Computed values

Q: What does PBE+D3(BJ) give for ordered TaWSe3.5Te0.5 [#1] (remark: doubtful: it relaxed to a cell whose proportions differ from the given one's by over 8%)?
A: The N(E) within ~0.4 eV of E_F is 0.497 states/eV per atom.

Q: What does DFT (LDA) give for VSSe [#186]?
A: The N(E) within ~0.2 eV of E_F is 0.771 states/eV per atom.